First-principles data

Q: What does r2SCAN give for a BaSnS3(012) slab (#62)?
A: The surface energy is 0.42 J/m2.

Q: What does r2SCAN+rVV10 give for CuZn2Ga (#25)?
A: The volume is 13.6 Å³/atom.

Task: estimate the HSE06 result for ordered BaMg1.5Cd0.5As2 (#115) (carriers: both).
Answer: electron mass in HSE06, in the lightest direction 0.28 mₑ, electron mass in HSE06, in the heaviest direction 2.33 mₑ, assured density-of-states mass of the electrons in HSE06 0.58 mₑ, complexity factor of the electrons in HSE06 1.8, assured complexity factor of the electrons in HSE06 1.8 and least vertical distance from the electrons' band to the next, near its edge, in HSE06 0.03 eV

Task: estimate the r2SCAN result for SrNi9 (#2).
Answer: lowest optical vibration 16 cm⁻¹, highest vibration at Γ, without the longitudinal shift 302 cm⁻¹ and frequency of Sr in step with its own copies 70 cm⁻¹

Q: What does a thermal average over PBEsol's bands (fitted to HSE06's) give for beta-gallium(II) sulfide (#194)?
A: The electrons' conductivity mass on HSE06's bands is 0.578 mₑ.

Task: estimate the r2SCAN, of the electrons alone, at long wavelengths result for Al4Si3N8 (#156).
Answer: birefringence 0.013 and refractive index 2.062

As measured, HgS (phase not stated) has a cohesive energy of 398.3 kJ/mol (enthalpy of atomisation at 298 K). As measured, HgS (trigonal, red, P3121) has a density of 8.1 g/cm³ (293 K).
Q: What does r2SCAN+rVV10 give for HgS (C2/c)?
A: The density is 8.09 g/cm³, the energy above competing phases is 11 meV/atom and the cohesive energy is 2.14 eV/atom.

Task: estimate the r2SCAN+rVV10 result for a Cs3AlBi2(010) slab (#71).
Answer: surface energy 0.18 J/m2

Q: What does r2SCAN give for BiGa2O6 (P42/mnm)?
A: The shear modulus is 62 GPa and the Young's modulus is 166 GPa.

Task: estimate the r2SCAN result for Mg2VIr3 (#123).
Answer: energy of formation -0.47 eV/atom

Task: estimate the r2SCAN+rVV10 result for Rb2AgAu2 (#71).
Answer: density 7.77 g/cm³, energy above competing phases 17 meV/atom, cohesive energy 2.68 eV/atom and states at Fermi level 0.22 per eV per atom

Q: What does HSE06 give for Sr3SnI2 (C2/c)?
A: The calculated band gap is 0.71 eV.